Simulation summary

At the r2SCAN+U level, CsCeIn₂Br₆ (space group R3, no. 146) shows a magnetic moment of 0.1 μB per atom.
At the r2SCAN+rVV10 level, KCoUSe₃ (space group Cmcm, no. 63) shows a m*h,∥c of 2.7 m₀ and a mh* along a of 49 m₀.